Simulation summary

gas-phase conversion of SiHCl3 to SiHCl2OC(CH3)(O) via protonolysis by CH3C(O)OH with release of HCl; ωB97M-V//ωB97X-D3(BJ); enthalpy of reaction at 298 K: -2.1 kJ mol⁻¹; reaction free energy ΔG at 100 °C and 1 bar: 3.9 kJ mol⁻¹; reaction free energy ΔG at 200 °C and 1 bar: 5.8 kJ mol⁻¹; reaction free energy ΔG at 300 °C and 1 bar: 7.7 kJ mol⁻¹; reaction free energy ΔG at 400 °C and 1 bar: 9.5 kJ mol⁻¹
amorphous In-Zn-O with In:Zn = 2:1, Zn atom (bonded to 4 O; 3.76 Å from the defect) at an O vacancy with one H 2.5 Å away (charge -1; as H on metal; the missing O was bonded to 4 In; the metals nearest to the vacant site are In at 1.6 Å, In at 1.9 Å, In at 2.4 Å, In at 2.6 Å and Zn at 3.6 Å); r2SCAN meta-GGA (remark: not checked against measurements; a learned potential made the glass; it may ionize in a larger cell; metals trap two of the electrons, and in HSE06 such forms are almost never as stable as charge +1; without the cell's charged background, about 0.2 eV higher per unit of positive charge; with the core hole its sign may differ); initial-state ΔBE(Zn 1s) vs. the Zn mean in the defect-free film: 0.05 eV; initial-state Zn 1s core-level binding energy shift relative to the same atom in the defect-free structure: 0.03 eV
the gas-phase ligand exchange MoCp2Cl2 + AlCl3 → MoCpCl3 + AlCpCl2; ωB97X-D3(BJ) (remark: spin-contaminated); relative entropy ΔS of the singlet TS in step 1 of 2 at 298 K and 1 bar (separated reactants as zero): -197.6 J/(mol K); ZPE(TS) − ΣZPE(separated reactants) for step 1 of 2 on the singlet path: -1.1 kJ mol⁻¹
a-InGaZnO4 (6.9 OH/nm²), reaction O-H* + InEt3 → O-InEt2* + C2H6 (first ligand exchange), simulation box cross-sectional area: 1.16 nm2; HSE06-D3(BJ)//r²SCAN+rVV10 (remark: one patch of a glass that a learned potential made); computed HOMO–LUMO gap of the thin slab before reaction (including surface states): 3.01 eV; highest occupied orbital energy E_HOMO of the unreacted slab (vacuum level at zero): -6.69 eV; E_LUMO − E_vac of the slab before reaction: -3.68 eV; computed band gap of the thin slab at the transition state (surface states included): 2.62 eV; computed thin-slab band gap including surface states after the reaction and removal of any gaseous product: 2.72 eV; energy of the slab's highest occupied state with respect to vacuum after reaction and desorption of any gaseous byproduct: -6.25 eV
the reaction AlHCl2* → AlCl2* + H* on Al-terminated D023-ZrAl3(110); RPBE//rev-vdW-DF2; forward activation barrier from the adsorbed reactant: 0.28 eV; E_a,app (from the gas-phase reactant): -1.22 eV
ordered Hf0.5Zr0.5O2 (space group Pc, No. 7), S_O, O site, 2 Hf + 2 Zr neighbours at a mean 2.19 Å, net moment 0 μB at charge +4 and 1 μB at charge +3, metastable form at charge +3; DD-r²SCAN (remark: it has rearranged away from the named sites; one charge is never the lowest (negative U); the carrier changes its orbital on the way; one vibration describes it poorly; an unsure charge correction; the host also self-traps holes; such barriers missed their lab check, and real ones can be far lower); classical hole trapping barrier from configuration-coordinate potential energy curves, defect charge +3 before capture: 0.02 eV; hole capture barrier from Marcus theory (initial charge state +3): 0.04 eV
cubic Cu (copper) (space group Fm-3m, No. 225), Ni_Cu-B_i pair, 108-site cell, d_pair = 1.84 Å, 4 host neighbors in common, CN(B–Cu) = 5; r2SCAN meta-GGA (remark: not checked against measurements; the lone B has another site of nearly the same energy); pair binding energy (positive when binding is favorable): 0.467 eV
amorphous In-Ga oxide (In:Ga = 1:5), O atom (bonded to 2 Ga; 1.54 Å from the defect) at interstitial H (charge +1; as a hydroxyl; nearest metals Ga at 2.4 Å, Ga at 2.5 Å, In at 2.5 Å, Ga at 2.7 Å and Ga at 3.3 Å); LAK on r²SCAN geometries (remark: such values missed their lab check; a learned potential made the glass); ¹⁷O quadrupole coupling constant (C_Q): -4.65 MHz
2H-stacked MoTe2 (P63/mmc) in which iodine substitutes for 2.08% of the tellurium atoms (impurity density 5.4×10²⁰ cm⁻³), bulk layered host, neutral dopants in periodic supercell geometry, lattice parameters held at undoped r2SCAN+rVV10 values, site sym. 3m; r²SCAN+rVV10 (remark: not checked against measurements); average bond length around I: 2.763 Å; displacement of the I atom from its ideal lattice site: 0.04 Å; ⟨d_NN⟩ of the replaced atom in the pure host: 2.722 Å
gas-phase dissociative ionization e⁻ + MoCpMe2 → MoCpMe⁺ + CH3 + 2 e⁻; CCSD(T)//ωB97X-D3(BJ) (remark: not checked against measurements; a ground state's spin is unsure); thermodynamic threshold (T = 0 K): 8.54 eV
pristine (001) facet of C54-type TiSi2, C atom (bonded to 3 H and C; 2.7 Å above the adsorbate-free surface's top heavy atom) of intact adsorbed W(NtBu)2(NMe2)2, at a coverage of 0.64/nm²; PBEsol ΔSCF on r²SCAN+rVV10 geometries (remark: not checked against measurements; the thin slab distorts; the surface is metastable, as it has a lower form; partly dissociated, with a bond stretched by over 18%; a bond of the surface opens); core-level C 1s binding-energy shift (relative to C bonded to 3 H and C in gaseous W(NtBu)2(NMe2)2, after adding the adsorbate-free surface's work function): -1.12 eV
[Mn(C5H7O2)(H2O)4]²⁺(aq), octahedral, quintet, ligand bound by 2 carbonyl O; ligand, in any protonation state: acetylacetonate; ωB97M-V/SMD//B3LYP-D4 with no outer waters; HOMO level: -9.672 eV; LUMO energy level (E_LUMO, potentially a diffuse state): -1.869 eV; solvation energy from a continuum solvent model: -847.8 kJ mol⁻¹; dipole moment in the center-of-mass frame: 12.66 D
α-quartz SiO2(0001) with 9.7 geminal silanols per nm², N atom (in C6H20AlN3; bonded to H, 2 C and Al; donating an H bond to O; N-C 1.48 Å, N-Al 1.99 Å) of reacted Al(NMe2)3 (turned into C6H20AlN3 (with H2 from the slab, on O)), coverage 0.70 per nm²; HSE06 ΔSCF on r²SCAN+rVV10 geometries (remark: its lab check passed, but had no case like this; other products may be lower); N 1s core ionization energy (relative to the vacuum level of the surface with no adsorbate, calibrated using one experimental peak): 406.60 eV
splitting of surface-bound NH into hydrogen and nitrogen adatoms on the (211) face of rhodium already carrying 9.4 NH per square nanometer, slab area 1.07 × 10⁻¹⁴ cm² per cell; rev-vdW-DF2 (remark: not checked against measurements; the layer rearranges into a higher form than its reference, and a lower one may exist); reaction energy with each species adsorbed separately: 0.23 eV
Al(CH3)2 on NiAl(110) (Al/Ni termination) precovered by 1-dimethylamino-2-propoxide at 2.4 per nm², 1.64 nm² cell, dmap: 1-dimethylamino-2-propoxide; rev-vdW-DF2 (remark: the layer rearranges into a higher form than its reference, and a lower one may exist; the layer has a lower arrangement that the search missed); net QTAIM charge on the adsorbate: 0.65 e; ΔWF on adsorption: 0.28 eV; upper end of the adsorbate's harmonic vibrational spectrum: 2988 cm^-1
cubic W (tungsten) (space group Im-3m, No. 229), (322) slab, miscut from (211), without reconstruction; r²SCAN+rVV10 on rescaled PBEsol geometries (remark: not checked against measurements; run without spin, though a magnetic state lies lower); surface energy σ: 4.2 J/m^2 [lab value: W (Im-3m): mean surface energy = 2.9 J/m²]
saddle-point configuration for an inward H hop at the Mo(111) surface, between the most stable adsorbed and absorbed (≤ 2.15 Å deep) states of H, at 1.9 atoms/nm²; rev-vdW-DF2 (remark: run without spin, though it may be magnetic); Δz of H from the topmost clean-surface atoms (positive outward): -1.59 Å; H–Mo NN distance: 1.77 Å; Bader charge of the hydrogen atom: -0.44 e
amorphous HfO2 capacitor with TiN(001) electrodes, added O atom (bonded to 6 Ti at 2.17 to 2.21 Å; 4.2 Å into the electrode from the electrode's outer plane) at O on N's site (4.2 Å into the electrode from the electrode's outer plane) in a stack; r²SCAN ΔSCF (remark: atoms' shifts narrowly missed their lab check; one small model of the interface; the stack has a lower, rebuilt form); O 1s XPS peak position in binding energy (E_F = 0, calibrated to one measured peak): 531.39 eV
the reaction SiH2I2* → SiHI2* + H* on Si-terminated Mo3Si(110) precovered with 7.4 Br per nm², 1.35 nm² cell; r²SCAN+rVV10//rev-vdW-DF2 (remark: the same calculation in rev-vdW-DF2 missed its lab check on clean surfaces' barriers; the layer rearranges into a higher form than its reference, and a lower one may exist; only an estimate, as no saddle converged; it binds differently on the clean surface); change in apparent activation energy relative to the clean surface, both measured from the gas phase: 2.31 eV
zinc-blende ZnSe, Sc_Zn, charge +1, atom: Zn with 4 Se at 2.43 to 2.50 Å, 4.1 Å from the defect; r²SCAN ΔSCF (remark: such values missed their lab check, which had only other elements); Zn 2p BE shift vs. pristine crystal: 0.38 eV; Zn 2p BE shift due to initial-state effects, relative to the perfect lattice: 0.40 eV; final-state term of the Zn 2p CLS (referenced to the defect-free bulk): -0.02 eV
non-crystalline In–Ga–Zn oxide with [In]:[Ga]:[Zn] = 5:1:6, random atom, free of defects; r²SCAN ΔSCF (remark: not checked against measurements; a learned potential made the glass); Ga 2p ⟨ΔE_b⟩ over 14 sites (zero at the mean Ga binding energy of the film without defects): -0.02 eV; E_b(Ga 2p, lowest of 14 sites) − E_b(Ga 2p, defect-free film mean): -0.35 eV; maximum ΔE_B(Ga 2p) over 14 sites, referenced to the mean for Ga in the defect-free film: 0.41 eV; 1σ spread of the Ga 2p core-level binding-energy shift over 14 sites: 0.20 eV; Ga 2p XPS binding-energy shift from the element's average in the defect-free film (mean over the 9 sites 4-fold coordinated by O): 0.01 eV; Ga 2p XPS binding-energy shift from the element's average in the defect-free film (mean over the 5 sites 5-fold coordinated by O): -0.09 eV
Br-covered Ni(111) (4.8 Br atoms per nm² on the terrace), etch step *NiBr + *Br → NiBr2(g) (the Ni is an adatom, and takes Br from the terrace), periodic surface cell, 0.83 nm² in area; r²SCAN+rVV10 (remark: another form of the site takes a further ligand with no barrier); ZPVE correction to the reaction barrier: -0.01 eV
MoP (space group P-6m2), Zn on Mo's site; optB86b-vdW on r²SCAN geometries (remark: not checked against measurements); solution energy of Zn relative to bulk Zn and bulk Mo: 2.80 eV
Si(111), with one OH on each top Si atom, ordered monolayer of the silanetriol C4H12O3Si (O-H* + R-Si(OH)3 → O-Si(OH)2R* + H2O, R = butyl), 3.91 × 10¹⁴ molecules/cm², 2 per cell; rev-vdW-DF2 (remark: the silanes aren't cross-linked); N_gauche in the tails: 0 per cell; average number of molecule–surface bonds: 1 per molecule; average adsorbate–substrate bond length d(Si–O): 1.65 Å
hydroxylated anatase TiO2(001), with 4.7 terminal OH per nm², Si atom (bonded to C and 3 Cl, and to O of the surface) of intact adsorbed Si(nPr)Cl3, coverage 0.78 per nm²; r²SCAN ΔSCF on r²SCAN+rVV10 geometries (remark: its lab check passed, but had no case like this; the real surface's full reconstruction is left out); Si 2p3/2 core ionization energy (relative to the vacuum level of the surface with no adsorbate, calibrated using one experimental peak): 107.86 eV
reaction chd* → cyclo[CH2CHCHCHCHCH]* + H* on Ru(0001) precovered with 3.1 Me-amd per nm², 1.59 nm² cell, Me-amd: N,N'-dimethylacetamidinate, chd: 1,3-cyclohexadiene; rev-vdW-DF2 (remark: this method missed its lab check on clean surfaces' barriers; it binds differently on the clean surface; the clean surface's cell may differ in width); change in apparent activation energy relative to the clean surface, both measured from the gas phase: 2.64 eV
YF3 (010) surface, ligand transfer F* + HCl → Cl* + HF, which hands Cl to a top Y atom (originally bonded to 8 F), periodic surface cell, 1.66 nm² in area; r²SCAN+rVV10; r(Cl-Y) at the TS, bond formed: 3.81 Å; r(H-F) at the TS, bond formed: 1.08 Å; H-Cl separation at the saddle point (bond broken in the reaction): 1.59 Å; F-Y separation at the saddle point (bond broken in the reaction): 3.74 Å; lower bound for the TS imaginary mode (magnitude): 60 cm^-1
S adatom on freestanding monolayer 1T-PtSe2; HSE06 hybrid DFT (remark: depends on the cell's size; not checked against measurements); binding energy of the free neutral atom to the sheet (positive if bound): 2.23 eV
β-ZrF4(100) with one ZrF4 adunit, ligand transfer F* + AlCl(CH3)2 → CH3* + AlFCl(CH3), which hands CH3 to the added Zr atom (originally bonded to 6 F), periodic surface cell, 1.54 nm² in area; r²SCAN+rVV10 (remark: not checked against measurements; a surface atom is also pulled from its site); reaction energy from the separated reactants to the adsorbed products, before desorption: -1.47 eV
4H-SiC(0001), with one H on each top Si atom, etch step (*C)3Si• + CHF3(g) → (*C)3SiF + CHF2(g) (the dangling bond taking F from CHF3), 0.98 nm² cell; r²SCAN+rVV10 (remark: on the hexagonally stacked one of this polytype's two terraces); E_HOMO − E_vac of the slab (after the step, any gaseous product desorbed): -6.31 eV; E_LUMO of the reacted slab (E_vac = 0, any gas product removed): -3.49 eV; shift in the out-of-plane dipole per cell relative to the pre-step surface (positive toward vacuum, after reaction and loss of any volatile product): -0.10 e Å
added oxygen atom in amorphous Ni55W45, one cell, lowest-energy site, 5 × W at 2.06, 2.19, 2.21, 2.23, 2.46 Å, zero-point energy not included; r2SCAN meta-GGA (remark: not checked against measurements; the glass itself settled at a site, which makes this unsure; a cell of the glass isn't fully settled; a most stable site has a host atom moved to another place, and a lower one may have been missed; a learned potential made the glass); ΔE_sol per atom from triplet O2(g) at the lowest-energy site: -2.63 eV
α-Al2O3(0001) bearing 15.3 bridging OH per nm² (hydroxylated), reaction O-H* + SiI4 → O-SiI3* + HI (first ligand exchange), simulation box cross-sectional area: 1.37 nm2; rev-vdW-DF2//r²SCAN+rVV10 (remark: not checked against measurements); pre-reaction adsorption energy (negative = energetically favorable): -0.60 eV; E(separated products) − E(separated reactants): -0.33 eV; E(separated products) − E(separated reactants) at the best site found: -0.60 eV; reaction energy from isolated reactants to adsorbed products (before desorption): -0.76 eV; desorption energy E_des of the gaseous product: 0.43 eV